DFT results

crystal  symmetry  case  method  remark  result
SnGeCSiO$_{8}$  Imm2, no. 44  -  MACE-MPA-0 (machine-learned potential)  -  maximum zone-centre phonon frequency ω$_{max}$ of the modelled cell 2472 cm-1
ordered Cd$_{0.5}$Hg$_{0.5}$S  P3m1, no. 156  -  vdW-DF-cx  -  theoretical band-gap energy 0.19 eV
ordered Sn$_{0.125}$Ge$_{0.875}$  P3m1, no. 156  aluminum substituting for tin (AlSn), site fraction 1/4  PET-OMat-S (machine-learned potential)  -  substitutional energy -0.10 eV
Zr$_{2}$Ti$_{2}$NbN$_{5}$  C2/m, no. 12  -  PET-MAD-S 1.6 (machine-learned potential)  -  G$_{H}$ 131.9 GPa; E$_{Hill}$ 332.8 GPa
MgAl$_{2}$(10$\bar{1}$1)  P$\bar{3}$m1, no. 164  5.1 Å thin film  BLYP  -  theoretical band-gap energy 0.00 eV
CuPt-type In$_{0.5}$Al$_{0.5}$P(11$\bar{2}$0)  -  8.1 Å thin film  PBE  -  ionization potential 5.54 eV
Nb2AsP  Pc  Zr substituting for Nb (site 1 of 2), 1 in 16  PBEsol  -  a-axis length 4.789 Å; b-axis lattice constant 4.792 Å; c 6.235 Å; doped-site bond distance d$_{avg}$, averaged over the 6 nearest neighbours 2.612 Å; relative change in mean atomic volume 1.031 %
MoSTe  P$\bar{3}$m1, no. 164  bromine substituting for sulfur (BrS), site fraction 1/8  PBE+D3(BJ)  -  a-axis length 3.321 Å; c 12.99 Å; doped-site bond distance d$_{avg}$, averaged over the 3 nearest neighbours 2.607 Å; relative change in mean atomic volume 0.963 %
W$_{2}$Mo(10$\bar{1}$0)  P$\bar{3}$m1, no. 164  3.9 Å thin film  PBEsol  -  mean NN distance 2.464 Å; distance between the top and bottom atomic planes of the slab 2.232 Å; shortest interatomic distance 2.358 Å
InAlPAs  P3m1, no. 156  neutral indium-on-phosphorus antisite (InP) (next to 4 In), calculated in a cell of 36 atoms  LDA  doubtful: the moment doesn't fit the electron count, so bands are partly filled on this k-mesh  M$_{tot}$ per cell 0.667 μ_B; maximum atom-resolved spin moment 0.167 μ_B
WC-type niobium nitride(11$\bar{2}$0)  P$\bar{6}$m2, no. 187  8.8 Å thin film  PW91  -  electronic DOS in a window of about ±0.2 eV centered on the Fermi energy 0.530 states/eV per atom
Ta$_{2}$VC$_{3}$  Immm, no. 71  -  MACE-MPA-0 (machine-learned potential)  -  atomic volume 10.6 Å³ per atom